First-principles data

Task: estimate the r²SCAN result for Zn₃CdTe₄ (Pm3̄m).
Answer: theoretical band gap 0.00 eV

Q: What does MACE-MPA-0 (machine-learned potential) give for Y2ScTl9 (P-3m1)?
A: The bulk modulus is 49 GPa.